Calculated properties

With PBEsol, we obtain for a Rh substitutional (Rh_Nb) in bcc niobium (remark: this method missed its lab check) a diagonal component of the isotropic elastic dipole tensor, P11 = P22 = P33 (positive for lattice expansion) of -5.8 eV.
With HSE06, we obtain for interstitial Au in CaF2 (space group Fm-3m) (in the lowest form on its migration path) (remark: not checked against measurements) a diagonal component of the isotropic elastic dipole tensor, P11 = P22 = P33 (charge state +1, EF at VBM, positive for lattice expansion) of 11.2 eV.
With PBEsol, we obtain for Ca in an interstitial position (Ca_i) in zinc-blende gallium phosphide (space group F-43m) (in the lowest-energy configuration along its migration path) (remark: not checked against measurements) a diagonal component of the isotropic elastic dipole tensor, P11 = P22 = P33 (charge state +2, EF at VBM, positive for lattice expansion) of 14.0 eV.
Calculations on an I substitutional on Te (I_Te) in zinc-blende cadmium telluride (energetically preferred configuration in each charge state) with DD-r2SCAN (remark: not checked against measurements) yield a diagonal component of the isotropic elastic dipole tensor, P11 = P22 = P33 (charge state +1, EF at VBM, positive for lattice expansion) of 3.7 eV.
With RPBE, we obtain for Ga on Co's site in Co (space group Fm-3m) (remark: this method missed its lab check) a diagonal component of the isotropic elastic dipole tensor, P11 = P22 = P33 (positive for lattice expansion) of 3.0 eV.
Calculations on a Re substitutional on In (Re_In) in cubic indium phosphide (space group F-43m) (energetically preferred configuration in each charge state) with r2SCAN yield a diagonal component of the isotropic elastic dipole tensor, P11 = P22 = P33 (charge state +1, EF at VBM, positive for lattice expansion) of -4.9 eV.
Calculations on an Y substitutional (Y_Fe) in bcc iron (space group Im-3m) with RPBE (remark: this method missed its lab check) yield a diagonal component of the isotropic elastic dipole tensor, P11 = P22 = P33 (positive for lattice expansion) of 17.0 eV.
With HSE06, we obtain for a Pt substitutional on Ga (Pt_Ga) in zinc-blende gallium arsenide (energetically preferred configuration in each charge state) (remark: the spin is unsure) an elastic dipole P at charge 0, with Pij = P δij (positive for expansion of the host) of -0.1 eV.
Calculations on C in an interstitial position (C_i) in fcc gold (in the lowest-energy configuration along its migration path) with PBEsol (remark: this method missed its lab check) yield a diagonal component of the isotropic elastic dipole tensor, P11 = P22 = P33 (positive for lattice expansion) of 13.6 eV.
Calculations on He in an interstitial position (He_i) in rock-salt tantalum carbide (in the lowest-energy configuration along its migration path) with RPBE (remark: not checked against measurements) yield a diagonal component of the isotropic elastic dipole tensor, P11 = P22 = P33 (positive for lattice expansion) of 12.0 eV.